Computed values

- Cd6SSe2Te3 (P-4m2, #115): r2SCAN cell parameter a 4.468 Å, unit-cell edge length c 18.80 Å